| Crystal | System | Method | Remark | Result |
|---|---|---|---|---|
| CCHCHCHC(ads) on N-precovered Ru(0001) with an N areal density of 3.9 × 10^14 cm⁻² | 1.02 nm² cell | rev-vdW-DF2 | the layer rearranges into a higher form than its reference, and a lower one may exist; the search may have missed a lower arrangement of the layer | q_Bader(ads) -0.89 e; work-function difference between the surface with and without the adsorbate -0.60 eV; highest unscaled harmonic adsorbate frequency ω_max 3069 cm⁻¹ |
| C2 on Mo/N-terminated β-Mo2N(001) | - | rev-vdW-DF2 | - | q_Bader(ads) -1.23 e; work function change upon adsorption at one adsorbate per 1.08 nm² 0.31 eV; highest unscaled harmonic adsorbate frequency ω_max 1478 cm⁻¹ |